1. α-GaN, Li-for-Ga substitution adjacent to a Mn-for-Ga substitution, charge 0, spin 1, about Cs symmetry: PBEsol on HSE06 geometries summed spin population Σρ(Ga) 0.12 electrons, summed spin population Σρ(Li) 0.00 electrons, summed spin population Σρ(Mn) 1.75 electrons, summed spin population Σρ(N) 0.12 electrons
2. monoclinic Ga2O3, Ti-for-Ga substitution adjacent to a Ga monovacancy, charge +1, spin 1/2, on the Ga site with 4 O at a mean 1.84 Å and the Ga site with 4 O at a mean 1.84 Å, about C2 symmetry: r2SCAN on HSE06 geometries (remark: the ground state is unsure; may be spin-contaminated) summed spin population Σρ(Ga) -0.02 electrons, summed spin population Σρ(O) 0.99 electrons, summed spin population Σρ(Ti) 0.02 electrons
3. B1 MgO, Ga-for-Mg substitution adjacent to a N-for-O substitution, charge +1, spin 1/2, about C2v symmetry: r2SCAN on HSE06 geometries summed spin population Σρ(Ga) -0.01 electrons, summed spin population Σρ(Mg) 0.05 electrons, summed spin population Σρ(N) 0.76 electrons, summed spin population Σρ(O) 0.20 electrons